CNNb4(010) slab [P21/m, monoclinic], 4.7 Å slab; DFT-r2SCAN; work function 3.51 eV
TlI [Fm-3m], (001) surface, 7.1 Å film; SCAN; ionization energy 5.68 eV; vs experiment: TlI (Cmcm): ionisation energy = 5.6 eV (photoelectric emission)
Li2ClF [P4/mmm], (110) surface, 7.2 Å film; DFT-PBE (remark: doubtful: the cells may differ in a second way, such as a distortion that only some of them made, so their differences needn't come from the stated change); electron affinity 1.26 eV
Hg3SeTe2 [P3m1, trigonal], neutral Hg antisite on the Te site (site 2 of 2), 24-atom supercell; DFT-PBEsol; computed gap between filled and empty levels 0.017 eV
Al3AsNP [P3m1, trigonal]; DFT (LDA) (remark: doubtful: it includes the strain energy of another functional's geometry); formation energy -0.58 eV/atom
AgSe(110) slab [F-43m, cubic], 14.8 Å slab; revPBE+D3(BJ); density of states within about 0.2 eV of the Fermi level 0.975 states/eV per atom
CdSSeZn(11-20) slab [R3m, rhombohedral], 8.1 Å slab; PBEsol+D3(BJ); ionization energy 5.88 eV
HfSeTe [P3m1, trigonal], 2D form, 1 monolayer; DFT-PBE; work function 4.79 eV
Ge2S5Sc2 [P-3m1, trigonal], Mg substituting for Sc, substituted fraction x = 1/8; SevenNet-0 (machine-learned potential) (remark: doubtful: it includes the strain energy of another functional's geometry); substitution energy 1.93 eV
2H-Se2W, Br substituting for Se, substituted fraction x = 1/16; PBE+D3(BJ); lattice constant a 3.273 Å; lattice constant c 12.81 Å; mean distance from the doped site to its 3 nearest neighbours 2.625 Å; change in volume per atom -0.264 %
Cu2Pt(001) slab [P21/m, monoclinic], 12.8 Å slab; DFT-r2SCAN; work function 5.20 eV
AlCu3In2O6 [C2/m, monoclinic]; DFT-PBE; lattice constant a 15.00 Å; lattice constant b 3.169 Å; lattice constant c 6.803 Å; density 5.888 g/cm³; mean distance to the nearest neighbour 1.919 Å; β of the conventional cell 108.6 °
CGe2Si(11-20) slab [P3m1, trigonal], 8.8 Å slab; DFT (LDA); surface energy 0.84 J/m2
bcc In(111) slab, 5.5 Å slab; PBE+D3(BJ); work function 4.08 eV; vs experiment: In (I4/mmm): work function = 4.15 eV (polycrystal)
GeN4Si2 [P21/m, monoclinic]; DFT-PBEsol; volume 11.1 Å³/atom
AgPd2Sn2(11-20) slab [P3m1, trigonal], 6.7 Å slab; DFT-PBE (remark: doubtful: it includes the strain energy of another functional's geometry); surface energy 0.80 J/m2